Q: What does r2SCAN+rVV10 give for PdNbKTe3(100) (space group P2_1/m) (top layer K, then Te)?
A: The Δz of surface K (positive away from the slab center) is -0.41 Å.

Task: estimate the r2SCAN+U result for CoCa4O6(11-20) (space group R-3c) (top layer 2 Ca, then 2 O).
Answer: Δz of surface Ca (positive away from the slab center) -0.25 Å

Task: estimate the r2SCAN result for the (110) surface of CaMg2F6 (space group C2/m) (ending in F over F and Mg).
Answer: Δz of surface F (positive away from the slab center) -0.17 Å

Task: estimate the r2SCAN+rVV10 result for HgAg2SiSe4(001) (space group I-42m) (top layer a half-occupied layer of Ag, then 2 Se).
Answer: Δz of surface Ag (positive away from the slab center) -1.30 Å

Q: What does r2SCAN give for PdSi2(110) (space group Cmce) (top layer Si, then Pd)?
A: The Δz of surface Si (positive away from the slab center) is -0.07 Å.

Q: What does r2SCAN give for Rh2O3(II)-type In2O3(001) (top layer a half-occupied layer of O, then O and In)?
A: The Δz of surface O (positive away from the slab center) is -0.19 Å.

Task: estimate the r2SCAN result for the (10-10) surface of SrCu2GeS4 (space group P3221) (ending in S over S and Sr).
Answer: Δz of surface S (positive away from the slab center) -0.40 Å

Q: What does r2SCAN+rVV10 give for Al4Ba7Sb9(010) (space group Pmmn) (top layer Ba, then Sb and Ba2AlSb2)?
A: The Δz of surface Ba (positive away from the slab center) is -0.41 Å.

Task: estimate the r2SCAN result for the (011) surface of VIr2Al8 (space group Immm) (ending in half a plane of V over Al).
Answer: Δz of surface V (positive away from the slab center) -0.31 Å

Q: What does r2SCAN give for CuGd3O6(01-1) (space group P-1) (top layer a half-occupied layer of CuO2, then GdO)?
A: The Δz of surface Cu (positive away from the slab center) is -0.23 Å.

Task: estimate the r2SCAN result for In4Pd5Ba2(111) (space group Fmmm) (top layer a half-occupied layer of Pd, then Ba).
Answer: Δz of surface Pd (positive away from the slab center) -0.37 Å

Task: estimate the r2SCAN result for the (102) surface of Pt2ZnAl (space group P4/mmm) (ending in Pt2ZnAl over Pt2ZnAl).
Answer: Δz of surface Zn (positive away from the slab center) 0.12 Å and Δz of surface Al (positive away from the slab center) 0.03 Å

Task: estimate the r2SCAN result for Cu2Pt3Pd(10-10) (space group P-3m1) (top layer Pt (out of PtCu), then Cu (out of PtCu) and PdPt).
Answer: Δz of surface Pt (positive away from the slab center) -0.25 Å

Task: estimate the r2SCAN result for Cs3B12H12Cl(11-20) (space group R-3m) (top layer a half-occupied layer of Cs, then 2 H).
Answer: Δz of surface Cs (positive away from the slab center) -0.32 Å

Task: estimate the r2SCAN result for PbSb2O6-type CaSb2O6(0001) (space group P-31m) (top layer a half-occupied layer of Ca, then 3 O).
Answer: Δz of surface Ca (positive away from the slab center) -0.51 Å

Task: estimate the r2SCAN+rVV10 result for the (11-2) surface of Bi4Sb2S9 (space group C2/c) (ending in 3 S over 3 S and Bi4Sb2).
Answer: Δz of surface S (positive away from the slab center) 0.01 Å

Q: What does r2SCAN give for Mo2Er2C3(31-1) (space group C2/m) (top layer Mo, then Er2C3)?
A: The Δz of surface Mo (positive away from the slab center) is -0.27 Å.

Task: estimate the r2SCAN result for the (001) surface of La5Pt2 (space group C2/c) (ending in LaPt over La).
Answer: Δz of surface Pt (positive away from the slab center) -0.34 Å and Δz of surface La (positive away from the slab center) -0.20 Å

Task: estimate the r2SCAN result for the (111) surface of ScMnRh2 (space group P4/mmm) (ending in ScMnRh2 over ScMnRh2).
Answer: Δz of surface Sc (positive away from the slab center) 0.07 Å, Δz of surface Mn (positive away from the slab center) -0.05 Å and Δz of surface Rh (positive away from the slab center) -0.12 Å

Task: estimate the r2SCAN result for Zn2K2Si8O19(100) (space group C2) (top layer O, then ZnSiO).
Answer: Δz of surface O (positive away from the slab center) -0.34 Å

Task: estimate the r2SCAN result for the (100) surface of Ti2MnGa (space group P4/mmm) (ending in half a plane of Ti over MnGa).
Answer: Δz of surface Ti (positive away from the slab center) -0.22 Å

Task: estimate the r2SCAN result for UNa4O5(100) (space group I4/m) (top layer Na, then O and Na).
Answer: Δz of surface Na (positive away from the slab center) 0.03 Å

Task: estimate the r2SCAN+rVV10 result for Ga2SiTe(001) (space group I-42d) (top layer a half-occupied layer of Ga, then SiTe).
Answer: Δz of surface Ga (positive away from the slab center) -1.24 Å

Task: estimate the r2SCAN result for VAg6F12(11-20) (space group R-3) (top layer Ag, then F and AgF).
Answer: Δz of surface Ag (positive away from the slab center) -1.25 Å